Crystal & Functional & Remark & Result \\
\hline
Pd(111) on MgWO4(−111) (wolframite structure) & r²SCAN+rVV10 & this method failed a lab check: a work of adhesion's change between two substrates & interfacial work of separation 0.97 J/m2; work of adhesion (capped at twice the metal surface energy) 0.97 J/m2; wetting angle θ 119 ° \\
SrF2(110) grown on Sc2Te3(001) & r²SCAN+rVV10 & - & interfacial work of separation 0.63 J/m2; minimum interfacial distance 1.95 Å; interfacial dipole shift -2.57 eV \\
Cr2AlC(0001) grown on CuSe2(010) & r²SCAN+rVV10 & - & interfacial work of separation 3.42 J/m2; minimum interfacial distance 2.33 Å; ΔΦ (Cr2AlC relative to CuSe2) -0.51 eV \\
Pt(111) on CaCO3(10−14) (calcite structure) & r²SCAN+rVV10 & this method failed a lab check: a work of adhesion's change between two substrates & interfacial work of separation 0.73 J/m2; work of adhesion (capped at twice the metal surface energy) 0.73 J/m2; wetting angle θ 131 ° \\